Calculated properties

| crystal | symmetry | case | method | remark | result |
|---|---|---|---|---|---|
| Sr4TaTi3O12 | Im-3m | neutral O vacancy (next to 1 Ta and 1 Ti), 40-atom cell, from the pure elements | r²SCAN | - | defect formation energy 6.68 eV |
| tetragonal NiRh | I4<sub>1</sub>/amd | neutral interstitial H (H<sub>i</sub>), 36-atom cell, Rh-rich | HSE | doubtful: it includes the strain energy of another functional's geometry | defect formation energy 0.03 eV |
| hexagonal In<sub>3</sub>Sn<sub>3</sub>Y<sub>10</sub> | P-62m | Pb substituting for Sn (PbSn), 1 in 6 | r2SCAN+SOC | - | density of states N(E) averaged over approximately E<sub>F</sub> ± 0.4 eV 0.715 states/eV per atom |
| orthorhombic Au<sub>3</sub>Cu<sub>4</sub>Mn | Pmma | Ga substituting for Cu (GaCu) (site 1 of 2), 1 in 16 | GGA-PBEsol | - | density of states N(E) averaged over approximately E<sub>F</sub> ± 0.4 eV 0.395 states/eV per atom; spin polarisation of the electronic states near the Fermi level -24.74 %; total magnetic moment per cell 15.67 μB; largest local magnetic moment (spin contribution) 3.780 μB |